Within DFT (PBE), Mn5Rh6CoC3 [Pmma, no. 51] is found to have a net moment of 0.00 μB/atom.
Within hybrid DFT (HSE06), ScTiTaO6 [P42nm, no. 102] (at the lattice parameters of AlTiTaO6) is found to have a computed band gap of 4.12 eV.